Calculated properties

formula, space group, case, theory, remark, result
NaBaLaBr6, "P3, No. 143", +0.5% isotropic strain within the (0001) plane, HSE06, -, calculated smallest direct gap 5.176 eV; strain energy per atom 0.167 meV per atom; mean in-plane normal stress in the tension-positive convention 0.178 GPa
C8H14O4, "P1, No. 1", at a pressure of 0.5 GPa, PBEsol+D3, -, calculated smallest direct gap 4.999 eV
Na2PbI4, "Imma, No. 74", -, HSE06, -, calculated smallest direct gap 2.040 eV; hole effective mass (harmonic mean over directions) 0.183 m_e
Ge2H6Cl5SeTa, Cmc21, -, PBEsol0+SOC, -, calculated smallest direct gap 4.146 eV
GaAl3P2As2, "Amm2, No. 38", -0.8% isotropic strain within the (010) plane, TASK, -, calculated smallest direct gap 2.289 eV
LiAgScAlS4, "I-4, No. 82", -, DD-r2SCANH, -, calculated smallest direct gap 4.349 eV
AsNO, "I212121, No. 24", in the unit cell of PNO, DD-r2SCANH, -, calculated smallest direct gap 6.264 eV
carbon disulphide (CS2), "P42/mnm, No. 136", -, rev-vdW-DF2, -, calculated smallest direct gap 2.767 eV
Cs4Mg2SnSi, "Amm2, No. 38", -, evGW@r2SCAN, -, calculated smallest direct gap 1.057 eV
carbon dioxide-III, "Cmce, No. 64", +2.25% isotropic strain within the (010) plane, DD-RSH-CAM, -, calculated smallest direct gap 12.95 eV
MgNa2SnSe4, "I-4, No. 82", -, PBEsol+SOC, -, calculated smallest direct gap 1.599 eV
C4H6S2, Fdd2, -, PBEsol+D3(BJ), doubtful: it relaxed to a cell whose proportions differ from the given one's by over 8%, calculated smallest direct gap 3.663 eV
W2SO5, "P4mm, No. 99", -, LDA, -, calculated smallest direct gap 0.418 eV
WMoO6, R3m, -, PBEsol, -, calculated smallest direct gap 1.948 eV
Al3LuSc2O9, P3m1, -, r²SCAN, -, calculated smallest direct gap 2.466 eV
La4Y3AlO12, "P-1, No. 2", -2.4% isotropic strain within the (100) plane, HSE06, -, calculated smallest direct gap 6.071 eV